First-principles data

DFT-LDA gives a parallel bilayer of CdI2-type ZnCl2 on GaS sliding from AbbA BcA to AbbA CaB stacking (sites lettered from the bottom, anions in capitals, strained to a common lattice) (remark: not checked against measurements; the LDA lacks long-range dispersion) an interlayer binding energy (in AbbA BcA stacking) of 7.53 meV/Å². optB86b-vdW gives a bilayer of GaSe-type Ga2SSe (S-Ga-Ga-Se from the bottom) on PtSe2 sliding from AbC AccA to AbC BaaB stacking (stacking written from the bottom layer up, anion sites capitalized, lattice mismatch fully accommodated by strain) (remark: not checked against measurements; sensitive to the choice of valence shells) an interlayer binding energy (in AbC BaaB stacking) of 20.07 meV/Å², an energy barrier to sliding out of AbC BaaB stacking of 20.12 meV per unit cell, a sliding barrier per area (out of AbC BaaB stacking) of 1.700 meV/Å², a sliding barrier height leaving AbC AccA stacking of 16.39 meV per unit cell and a peak interlayer shear stress (out of AbC BaaB stacking) of 388 MPa.